Calculated properties

β-Ga2O3 [C2/m], Hf on Ga's site next to N on O's site, charge 0, on the O site with 4 Ga at 1.87 to 2.07 Å and the Ga site with 6 O at 1.94 to 2.07 Å, atom: Ga with 5 O at 1.93 to 2.26 Å and 1 N at 1.95 Å, 1.9 Å from the defect; HSE06 ΔSCF on r2SCAN geometries (remark: such values missed their lab check, which had only other elements); ΔEB(Ga 2p) relative to the same site in the perfect lattice -0.33 eV; Ga 2p core-level shift with respect to the site-averaged pristine bulk value -0.37 eV
B/P co-doped amorphous silica (3 B and 2 P per 14 Si, Si28B6P4O75 supercell), reaction B-O + CH3OH → B-OCH3 + H-O of one molecule with one B-O bond, for cleavage of one typical 1.36 Å bond between the B under attack (bound to 3 O) and the departing O (bound to 1 B and 1 Si, bond angle 124°); PBE0-D3(BJ) on r2SCAN+rVV10 geometries (remark: the glass is a bond-switching model); calculated Eg(Γ) before the molecule arrives 7.73 eV; calculated Γ-point band gap of the supercell in the pre-reaction complex 7.19 eV; calculated Γ-point band gap of the cell at the transition state 7.74 eV; calculated Γ-point band gap of the product supercell 7.74 eV
clean (100) facet of the cubic polymorph of TaN (distorted structure), C atom (bonded to H and 2 C, and to Ta of the surface; C-C 1.49 Å, C-surface Ta 2.29 Å; one of 2 alike) of intact adsorbed benzene, surface coverage 0.65 nm⁻²; RPBE ΔSCF on r2SCAN+rVV10 geometries (remark: not checked against measurements; the thin slab distorts; the surface is metastable, as it has a lower form; the slab is probably too thin, so it may be 0.4 eV off); core-level C 1s binding-energy shift (relative to C bonded to H and 2 C in gaseous C6H6, after adding the adsorbate-free surface's work function) -2.87 eV
amorphous SiO2 with 4.1 F per nm², O atom (bonded to C and Hf, and to Si of the surface) of intact adsorbed Hf(OMe)4, coverage 0.69 per nm²; HSE06 ΔSCF on r2SCAN+rVV10 geometries (remark: its lab check passed, but had no case like this; one small patch, and a learned potential made the glass; the surface is metastable, as it has a lower form; at best metastable, as a reacted form is lower); O 1s binding energy (referenced to the vacuum level of the adsorbate-free surface, calibrated to one measured line) 539.05 eV; binding energy offset of the oxygen 1s photoemission peak from the substrate's own peak 0.25 eV
near-interface hydrogen interstitial in SiO2/Si(001) model 2, 7.0 Å into the Si from interface 2, bonded to 2 Si at charge +1 and to 1 Si at charge -1, EF at the Si VBM, vs. H2 molecules; r²SCAN (remark: one site in one model; its depth differs with its charge; not checked against measurements); formation energy for a defect charge of -1 2.12 eV
α-Al2O3 [R-3c], La on Al's site next to Zr on Al's site, charge 0, spin 1/2, about C3 symmetry, nucleus: Zr with 6 O at 2.08 to 2.13 Å, part of the defect and with the most spin; PBEsol on HSE06 geometries (remark: hardly checked against measurements for such a metal; the orbital term is left out, and may be large; the isotropic part lacks core polarization); axial hyperfine parameter b of ⁹¹Zr (defined by A∥ = a + 2b) -18.6 MHz
gaseous Si2F6, name: hexafluorodisilane; binary-encounter-Bethe (BEB) theory on G0W0 levels//ωB97X-D3(BJ) (remark: this method missed its lab check); maximum total ionisation cross section by electron impact 10.9 Å²
amorphous In-Ga oxide (In:Ga = 2:1), Ga atom (bonded to 4 O; 3.44 Å from the defect) at an O vacancy with one H 2.6 Å away (charge -1; as H on metal; the missing O was bonded to 2 In and 1 Ga; the metals nearest to the vacant site are In at 1.4 Å, In at 1.9 Å, Ga at 2.2 Å, In at 3.4 Å and In at 3.4 Å); r²SCAN (remark: not checked against measurements; a learned potential made the glass; metals trap two of the electrons, and in HSE06 such forms are almost never as stable as charge +1; without the cell's charged background, about 0.2 eV higher per unit of positive charge; with the core hole its sign may differ); initial-state Ga 1s core-level shift (CLS) from the mean Ga binding energy in the defect-free film -0.17 eV; initial-state Ga 1s core-level binding energy shift relative to the same atom in the defect-free structure -0.01 eV
F on O's site in amorphous InGaZnO4, mean over 10 sites with 1 In + 1 Ga + 1 Zn around the defect's anion; HSE (remark: a learned potential made the glass; not checked against measurements; a lower hop is often missed; one hop doesn't show how mobile it is; the sites that gave a value needn't be typical); lowest Em for one F hop, q = +1 1.97 eV
MgO(s) [Fm-3m], etch reaction MgO(s) + 2 HCl(g) + CH3CN(g) → MgCl2(CH3CN)(g) + H2O(g); ωB97M-V//r2SCAN+rVV10 (remark: only r2SCAN+rVV10 has a lab check's verdict); overall ΔE per removed atom 0.39 eV
amorphous mixed oxide of indium, gallium and zinc in the atomic proportions 4:2:3, O atom (bonded to 3 In and 1 Zn; 3.39 Å from the defect) at interstitial H (charge +1; as a hydroxyl; nearest metals In at 2.6 Å, In at 2.7 Å, In at 2.8 Å, In at 2.9 Å and Ga at 3.1 Å); LAK on r2SCAN geometries (remark: such values missed their lab check; a learned potential made the glass); ¹⁷O quadrupole coupling C_Q (eQV_zz/h) -2.31 MHz
Ti substitution for Si at the (101) TB in MnP-type NiSi, solute concentration at the boundary of 1 atom/1.01 nm²; r²SCAN (remark: not checked against measurements; the fracture surfaces are metastable); ΔW_sep per solute atom (Rice-Wang), as-cleaved solute site, negative for embrittlement 0.36 eV; change in work of separation per unit area (solute left in its as-cleaved position) 0.06 J/m²; surface segregation energy from a substitutional site in bulk NiSi, solute left at its as-cleaved site (negative if bound) -0.67 eV